We ran r2SCAN on CuInSn6 (No. 148) (uniaxial strain ε = -3.6% along [1-100]) and found that its calculated electronic band gap is 0.00 eV.